At the rev-vdW-DF2 level, the reaction Ru(Me-amd)2(CO)2* → Ru(Me-amd)(CO)2* + Me-amd* on Ru(10-15) precovered with 5.9 CH3 per nm² (1.69 nm² cell, Me-amd: N,N'-dimethylacetamidinate) (remark: the layer rearranges into a higher form than its reference, and a lower one may exist; the search may have missed a lower arrangement of the layer) shows a Ru–N distance in the transition state, breaking bond of 2.77 Å, a ν‡ (magnitude of the imaginary frequency, fixed slab) of 85 cm-1, a net atomic Bader charges summed over the adsorbate in the transition state of -1.01 e and a ΔZPE‡ (forward) of -0.01 eV.